Computed values

Cu2Pd3Se4 (P21/c) | r²SCAN | formation enthalpy -0.29 eV/atom
monoclinic I$_4$NaY (P2/c) | r²SCAN | total magnetic moment per atom 0.00 μ_B/atom
orthorhombic Co$_2$Ni$_4$U$_3$ (Cmcm) | r²SCAN | formation enthalpy -0.17 eV/atom
Mg2ZnBN3 (P63/mmc) | HSE06 | computed E$_g$^dir 2.10 eV
monoclinic ordered ZnSnSb$_{0.5}$P$_{1.5}$ (C2) | r2SCAN+rVV10 | density 4.98 g/cm^3 | energy relative to competing phases 32 meV atom⁻¹ | cohesive energy (E$_{coh}$) 3.15 eV/atom
Mn2Fe(PO4)3 (Pm) | r2SCAN+U | volume 11.4 Å³ per atom
(010) orthorhombic B$_4$O$_7$Sr surface (Pmn2$_1$) | r²SCAN | valence band maximum below the vacuum level 6.32 eV
rhombohedral ordered HgTe$_{0.8}$Se$_{0.2}$ (R3m), neutral missing Hg atom, μ_Hg at the Hg-rich limit | r2SCAN+rVV10 | formation energy 1.12 eV
hexagonal N$_2$SiTi$_3$ (P6$_3$/mmc) | PBEsol | formation enthalpy -1.55 eV/atom
tetragonal Cs$_2$ORb$_4$ (I4/mmm) | r²SCAN | volume 76.2 Å³ per atom
triclinic Al$_7$O$_{48}$Si$_{16}$Y (P1) | r2SCAN+rVV10 | shear modulus of elasticity 34 GPa | Young's modulus of elasticity 87 GPa
KCu2NbS4 (Ama2), neutral Cu vacancy, Cu-rich | r²SCAN | formation energy 1.36 eV